Q: What does r²SCAN+rVV10 give for GeScTe<sub>3</sub> [P-31m]?
A: The heat of formation is -0.8 eV per atom.

Q: What does r²SCAN+rVV10 give for SScSe<sub>2</sub> [Cmcm]?
A: The heat of formation is -1.2 eV per atom.

Task: estimate the r²SCAN result for Al<sub>3</sub>ClHf<sub>16</sub>N<sub>12</sub> [P6<sub>3</sub>/mmc] (nonmagnetic calculation).
Answer: atomic volume 14 Å^3/atom

Task: estimate the r²SCAN result for He in an interstitial position in O<sub>6</sub>Pb<sub>2</sub>TiZr [P4mm].
Answer: E<sub>bind</sub> (single He interstitial) -1.37 eV, ΔV on adding one He atom 6.6 Å^3 and difference in total cell magnetic moment (with minus without one interstitial He atom) 0.00 Bohr magnetons